First-principles data

Q: What does transition-state theory on optB88-vdW//r2SCAN+rVV10 give for the reaction [C4H7O2]* + Ru(tmm)(CO)3 → [C4H7O2]Ru(tmm)(CO)2* + CO (Ru(tmm)(CO)3 = tricarbonyl(trimethylenemethane)ruthenium) at a full inhibitor layer of butanoic acid (bound by nPrCOOH → C4H7O2* + ½ H2; 5.6 per nm²), less one molecule per cell, on bare (100) face of TiN (1.78 nm² periodic slab, gas held at 10 Pa) (remark: not checked against measurements; from a constrained structure, not a true saddle; its electronic state is in doubt; with estimated vibrations)?
A: The log10 of the rate constant from the adsorbed state in s⁻¹ at 250 °C is -32.2.

Q: What does transition-state theory on rev-vdW-DF2//r2SCAN+rVV10 give for the reaction [C4H9S]* + Hf(MeCp)2Me(OMe) → Me* + [C4H9S]Hf(MeCp)2(OMe) (Hf(MeCp)2Me(OMe) = methoxo(methyl)bis(methylcyclopentadienyl)hafnium) at a full inhibitor layer of butanethiol (bound by BuSH → C4H9S* + ½ H2; 6.1 per nm²) on bare W(110) (1.48 nm² cell, gas at 10 Pa) (remark: not checked against measurements; an inhibitor lifts off the surface, over an unknown barrier; from a constrained structure, not a true saddle; with estimated vibrations)?
A: The log10 of the rate constant from the adsorbed state in s⁻¹ at 250 °C is -75.2.

Q: What does transition-state theory on rev-vdW-DF2//r2SCAN+rVV10 give for the reaction Ru(EtCp)2 → C14H17Ru* + H* (by C-H scission, with the H going to the surface's O; Ru(EtCp)2 = bis(ethylcyclopentadienyl)ruthenium) at a full inhibitor layer of aniline (bound by aniline → C6H6N* + ½ H2; 4.0 per nm²) on O-precovered Ru(0001) (θ = 0.25 ML, hcp hollows, 2×2 structure) (1.76 nm² periodic slab, gas held at 10 Pa) (remark: not checked against measurements; the inhibitors move aside, over an unknown barrier; with estimated vibrations)?
A: The log10 of the rate constant from the adsorbed state in s⁻¹ at 250 °C is -9.3.

Q: What does transition-state theory on optB88-vdW//r2SCAN+rVV10 give for the reaction N-H* + Ru(tmm)(CO)3 → N-Ru(CO)3(tmm·H)* (Ru(tmm)(CO)3 = tricarbonyl(trimethylenemethane)ruthenium) on monoclinic HfO2(001) (aminated, bridging NH2: 3.8 nm⁻², bridging OH: 3.8 nm⁻²) (1.06 nm² periodic slab, gas held at 10 Pa) (remark: r2SCAN+rVV10 missed its lab check on sticking probabilities; a lower, reacted state exists; the slab has a lower form; with estimated vibrations)?
A: The log10 of the rate constant from the adsorbed state in s⁻¹ at 250 °C is -1.0.